Computed values

* cyclo-[C(C(C)(CH))CHCHC(CH2)CHCH] on Ru(0001): rev-vdW-DF2 net Bader charge of the adsorbate -1.26 e, ΔWF on adsorption, 1.59 nm² per adsorbate -0.68 eV, highest harmonic vibrational frequency of the adsorbate 3086 cm⁻¹
* InGaZnO4 (P2/m), Al on Zn's site next to a vacancy of Zn, Ga and Zn ordered in rows, charge 0, spin 1/2, about C1 symmetry, nucleus: Zn with 4 O at 1.97 to 2.00 Å, 2.0 Å from the atom with the most spin: HSE06 hybrid DFT (remark: this charge is never the stable one) eQV_zz/h (⁶⁷Zn) 10.3 MHz, nuclear quadrupole coupling asymmetry η 0.37, spin density integrated over the atom's Voronoi cell 0.001 electrons, site-projected net spin of s character (PAW sphere) -0.004 electrons, PAW-sphere p spin population of the atom -0.006 electrons, d-projected spin magnetization within the atom's PAW sphere 0.009 electrons
* HfI4 on TiN(111) with the next N layer replaced by a full layer of O, coverage 1.08 per nm², reacted: split into HfI3 (on O and Ti) and I (on Ti), 1 Hf-I bond opened: rev-vdW-DF2 (remark: not checked against measurements; an idealized termination; other products may be lower) ΔE_ads, reactive, from the gas phase (exothermic < 0) -1.51 eV
* titanium disilicide (Cmcm, orthorhombic), off-center O on the Si site, the 4c Si site whose nearest neighbor is Si at 2.38 Å: r²SCAN + defect scattering theory (remark: not checked against measurements) direction-averaged residual resistivity per atomic percent in the dilute limit 38.7 μΩ cm per at.%, a-axis residual resistivity per atomic percent in the dilute limit 28.2 μΩ cm per at.%, dρ_0,b/dc (c → 0) 64.5 μΩ cm per at.%, dilute-limit defect resistivity per at.% for current along c 23.6 μΩ cm per at.%
* the gas-phase dissociative electron attachment e⁻ + FSO3H → HOSFO⁻ (as loosely held pieces) + O, parent molecule: fluorosulfonic acid: CCSD(T)//ωB97X-D3(BJ) (remark: not checked against measurements) thermodynamic threshold energy at 0 K 2.16 eV
* gas-phase bond fission of BHFCl yielding BHCl + F: B2GP-PLYP-D3(BJ)//ωB97X-D3(BJ) (remark: not checked against measurements) bond dissociation energy at 0 K 7.16 eV
* amorphous Al2O3 with 7.2 OH/nm², reaction MeSH → SMe* + H* (by S-H scission; MeSH = methanethiol), 1.11 nm² cell: rev-vdW-DF2//r²SCAN+rVV10 (remark: not checked against measurements; one patch of a glass that a learned potential made; the slab has a lower form) reaction energy to the adsorbed products, relative to the separated reactants -0.37 eV
* monoclinic hafnium(IV) oxide (P2_1/c, monoclinic), tellurium dopant on an oxygen site (TeO), in its lowest form at each charge: DD-r²SCAN (remark: not checked against measurements) relaxation volume for q = -1, EF at the VBM 16.3 Å³, relaxation volume for q = -1, EF at the CBM 15.0 Å³
* RhCp(CO)2 adsorbed on Rh(111) precovered with 5.7 NH per nm², 1.57 nm² cell: r²SCAN+rVV10//rev-vdW-DF2 (remark: the same calculation in rev-vdW-DF2 missed its lab check on clean surfaces; it may split as it lands; the slab's lower magnetic state isn't used) change in adsorption energy relative to the clean surface (positive = weaker binding) 0.71 eV
* reaction CH3CH2OH* + Br* → CH3CH2O* + HBr* on the Mo(110) surface: harmonic transition-state theory on r²SCAN+rVV10//rev-vdW-DF2 (remark: the same calculation in rev-vdW-DF2 missed its lab check on barriers) log10 of the forward rate coefficient in s⁻¹ per surface site at 200 °C, for unit coverages of the reactants -0.9, log10 of the forward rate coefficient in s⁻¹ per surface site at 300 °C, for unit coverages of the reactants 1.4, log10 of the forward rate coefficient in s⁻¹ per surface site at 400 °C, for unit coverages of the reactants 3.1, log10(k_rev/s⁻¹) at 300 °C, per site at unit coverages 9.3
* reaction Al(Me-amd)Cl2* → Al(Me-amd)Cl* + Cl* on Al-terminated RuAl(100), Me-amd: N,N'-dimethylacetamidinate: r²SCAN+rVV10//rev-vdW-DF2 (remark: the same calculation in rev-vdW-DF2 missed its lab check; the top lies below the separated reactants or products) energy barrier for the surface reaction from the adsorbed initial state 0.55 eV, energy of the activated complex relative to the reactant in the gas phase -1.92 eV
* gaseous InMe2(OMe), name: methoxodimethylindium: ωB97M-V//ωB97X-D3(BJ) energy change on structural relaxation of the cation after vertical ionization -0.81 eV
* wurtzite BeO (P63mc), vacancy of O next to interstitial H, in its lowest form at each charge: r2SCAN meta-GGA (remark: not checked against measurements) relaxation volume for q = -1, EF at the VBM 3.5 Å³, relaxation volume for q = -1, EF at the CBM -4.4 Å³, formation energy shift per percent of tensile biaxial (001) strain, q = -1, at EF = EV -117 meV/%, lowest slope of formation energy vs. tensile strain among defect orientations, uniaxial stress along [100], charge -1, Fermi level at the valence band maximum -62 meV/%, max. dE_f/dε over orientations (uniaxial stress ∥ [100], tensile ε > 0, q = -1, EF = E_VBM) -35 meV/%
* reaction SiHN(CH3)2* → N(CH3)2* + SiH* on hexagonal MoSi2(10-11): non-spin-polarized r²SCAN+rVV10//rev-vdW-DF2 in VASP (remark: the same calculation in rev-vdW-DF2 missed its lab check; these minima needn't be the lowest) forward barrier height from the neighboring reactant-side minimum to the saddle point 0.282 eV, reverse barrier from the local minimum just after the transition state 0.761 eV
* an O vacancy with added S near the interface of amorphous Al2O3 on amorphous InGa3Zn2O8, 0.3 Å into the amorphous InGa3Zn2O8 from interface 1: HSE06 hybrid DFT (remark: one site in one model; a metastable level; the glass itself may hold the carrier; includes a wider rearrangement of the stack; this method missed its lab check) (+2/+1) charge transition level above the VBM of amorphous InGa3Zn2O8 2.45 eV
* gas-phase dissociation Si(vinyl)Cl2 → SiCl2 + C2H3: CCSD(T)//ωB97X-D3(BJ) (remark: not checked against measurements) bond dissociation energy at 0 K 2.35 eV
* germanium-doped InAs (F-43m) with a dopant concentration of 6.6×10²⁰ atoms/cm³ (3.7% of the arsenic replaced), periodic array of neutral dopants, at the undoped r2SCAN+rVV10 lattice: r2SCAN meta-GGA (remark: not checked against measurements) spin–orbit coupling (SOC) contribution to the depth of EF below the valence band top for the pure host with rigid bands at the same hole density 0.097 eV
* single Pt atom on freestanding monolayer h-BN with one B vacancy: r²SCAN+rVV10 (remark: this method missed its lab check) adsorption energy at the most stable site, relative to the isolated atom (positive = bound) 7.12 eV, ETS (through-sheet penetration, free atom = 0) -5.78 eV, most favorable site energy measured from bulk platinum -1.01 eV, energy relative to bulk Pt at the transition state for passing through 0.33 eV, energy relative to an adatom on the pristine sheet at its deepest site -5.41 eV, energy difference between the penetration transition state and an adatom on the pristine sheet, positive if the transition state is higher -4.08 eV
* Fe on Os(0001) in pseudomorphic registry: r²SCAN+rVV10 (remark: this method missed its lab check on wetting) ΔE per atom for adding monolayer 1 from unstrained bulk metal (< 0 for wetting) -0.01 eV, layer 2 addition energy per atom, relative to the equilibrium bulk metal -0.06 eV, layer 3 addition energy per atom, relative to the equilibrium bulk metal 0.16 eV, surface energy change Δγ at 1 ML, with the film metal referenced to its bulk -0.02 J/m², energy released per atom on forming the first monolayer from free gas-phase atoms (positive if exothermic) 4.89 eV, energy per film atom to move the first monolayer from on top of the substrate to just below its top layer 0.34 eV
* pseudomorphic Os on Pt(111), 2 monolayers: r²SCAN+rVV10 (remark: the slab's magnetism may be an artefact) Φ 5.37 eV, shortest distance between the first layer and substrate Pt atoms 2.71 Å, Bader charge per atom in the first layer 0.22 e, size of the outermost atomic layer's Hirshfeld spin moment, per atom 0.00 μ_B, top-layer d-band center, εd − EF -1.85 eV
* Cu (Fm-3m), randomly placed Al atoms on Cu sites, 5.8 per 100 lattice sites: DFT (PBEsol) Fermi-level DOS per atom 0.29 states/(eV atom)
* substitutional chlorine impurity (Cl_O) in amorphous In-Ga-Zn-O of composition In:Ga:Zn = 4:2:3, charge +1, as a chloride ion, with Cl bonded to In at 2.54 Å, In at 2.56 Å, In at 2.57 Å: r2SCAN meta-GGA (remark: a learned potential made the glass) highest local vibrational mode frequency of the defect (harmonic, frozen host) 280 cm⁻¹, atoms-in-molecules (AIM) charge on that chlorine atom -0.64 e
* MoGe2 (Pnma), r2SCAN structure, axes b < a < c: DFT (PBEsol) ballistic conductance per unit area across the (111) plane 0.103 ×10¹⁵ S/m²
* gas-phase reaction Ta(NtBu)H(NMe2)2 → Ta(NtBu)(NMe2) + HNMe2: r²SCAN-D4//PBE0-D3(BJ) (remark: not checked against measurements) ΔH_rxn at 298 K 344.7 kJ/mol
* isolated system of one neutral helium atom and one neutral molybdenum atom, lowest electronic state found, relative to the separate atoms: scalar-relativistic Hartree-Fock (remark: not checked against measurements) E_int at R = 0.7 Å 76.09 eV, E_int at R = 0.8 Å 48.92 eV, E_int at R = 0.9 Å 32.27 eV, E_int at R = 1 Å 21.59 eV, E_int at R = 1.1 Å 14.57 eV, E_int at R = 1.2 Å 9.953 eV
* Al8Mo3 (C2/m, monoclinic), missing molybdenum atom (VMo), cell with β = 101°: DFT (PBEsol) (remark: the same calculation in r2SCAN missed its lab check on diffusion in compounds; a lower path may exist; the path runs obliquely to this direction) activation energy for migration along [100] 4.22 eV, diffusion activation energy Q along the a axis, defect formation plus migration, stoichiometric composition at 300 °C 5.87 eV
* ZrN (Fm-3m), randomly placed H atoms on N sites, 2.9 per 100 lattice sites, or 6% of the N sites: DFT (PBEsol) typical H–H nearest-neighbor distance 4.81 Å, typical nearest-neighbor distance from H to N 3.22 Å, typical nearest-neighbor distance from H to Zr 2.30 Å, typical N–N nearest-neighbor distance 3.20 Å, typical nearest-neighbor distance from N to Zr 2.26 Å, typical Zr–Zr nearest-neighbor distance 3.18 Å
* an isolated pair of neutral Ar and Hg atoms, lowest electronic state found, head-on collision, by centre-of-mass energy: scalar-relativistic Hartree-Fock (remark: not checked against measurements) distance of closest approach r0 at E = 1000 eV 0.626 Å, distance of closest approach r0 at E = 3000 eV 0.4384 Å
* gaseous ZnH(iPr), name: hydrido(isopropyl)zinc: ωB97X-D3(BJ) distance between the central Zn atom and a coordinating H atom 1.546 Å, distance between the central Zn atom and a coordinating C atom 1.961 Å, C–Zn–H angle 180 deg
* the gas-phase dissociative electron attachment e⁻ + Htfac → CH3C(O)CHCCF3⁻ + OH, parent molecule: trifluoroacetylacetone (enol): ωB97M-V//ωB97X-D3(BJ) (remark: not checked against measurements) thermodynamic threshold energy at 0 K 2.48 eV
* iridium (Fm-3m, cubic), isolated [110] nanowire with a diameter of 0.82 nm, made, 10 atoms per repeat: RPBE on rescaled r²SCAN geometries (remark: this method missed its lab check on elements' work functions) work function Φ 5.05 eV
* the gas-phase dissociative electron attachment e⁻ + TiMeCl → TiMe + Cl⁻: r²SCAN-D4//ωB97X-D3(BJ) (remark: not checked against measurements) thermodynamic threshold energy at 0 K 1.37 eV